Calculations on C4LaY (Cmmm) with RPA@r2SCAN yield a ΔE_mix vs. I4/mmm YC2 and I4/mmm LaC2 of 50.37 meV per atom.